Calculated properties

Mo3Pt2Rh2 (P-1) was studied in r2SCAN, where its resistivity times mean free path along worst axis equals 14.6 ×10⁻¹⁶ Ω m².

Within r2SCAN, Fe2GaMn (Immm) is found to have a resistivity times mean free path along worst axis of 11.7 ×10⁻¹⁶ Ω m² and a spin polarisation of current of 79 %.

Co3Ir4Ru (P4/mmm) was studied in r2SCAN, where its resistivity times mean free path along worst axis equals 13.9 ×10⁻¹⁶ Ω m² and its spin polarisation of current equals 8 %.

Within r2SCAN, CuLa2Ni3P4 (P-4m2) is found to have a resistivity times mean free path along worst axis of 38.1 ×10⁻¹⁶ Ω m².